With r2SCAN+U, we obtain for Na4ZnCr3O8 (R-3m) an interband ε2 (3 eV) of 0.29 and an interband ε2 (5 eV) of 3.1.
With r²SCAN, we obtain for TiCuAuIn (F-43m) an interband ε2 (0.5 eV) of 29, an interband ε2 (0.75 eV) of 27, an interband ε2 (1 eV) of 23, an interband ε2 (1.25 eV) of 22, an interband ε2 (1.5 eV) of 17 and an interband ε2 (2 eV) of 13.
With r²SCAN, we obtain for FeRh4AgGa2 (P4/mmm) an interband ε2 (0.5 eV) of 26, an interband ε2 (0.75 eV) of 19, an interband ε2 (1 eV) of 24, an interband ε2 (1.25 eV) of 32, an interband ε2 (1.5 eV) of 29 and an interband ε2 (2 eV) of 25.
Calculations on InP₃ (R3̄m, no. 166) with r²SCAN yield an interband ε2 (3 eV) of 15 and an interband ε2 (5 eV) of 16.
Calculations on Pt₆Zn₈Ga (R3̄, no. 148) with r²SCAN yield an interband ε2 (0.5 eV) of 70, an interband ε2 (0.75 eV) of 55, an interband ε2 (1 eV) of 37, an interband ε2 (1.25 eV) of 25, an interband ε2 (1.5 eV) of 14 and an interband ε2 (2 eV) of 9.1.
Calculations on Ca₂Pd₄GaAl₃ (P4̄m2, no. 115) with r²SCAN yield an interband ε2 (3 eV) of 3.6 and an interband ε2 (5 eV) of 4.9.
Calculations on TmTe₃ (Cmcm, no. 63) with r2SCAN+rVV10 yield an interband ε2 (0.5 eV) of 24, an interband ε2 (0.75 eV) of 32, an interband ε2 (1 eV) of 16, an interband ε2 (1.25 eV) of 7.3, an interband ε2 (1.5 eV) of 4.4 and an interband ε2 (2 eV) of 2.2.
Calculations on Y₂Co₃Ni (R3̄m, no. 166) with r²SCAN yield an interband ε2 (3 eV) of 15 and an interband ε2 (5 eV) of 7.2.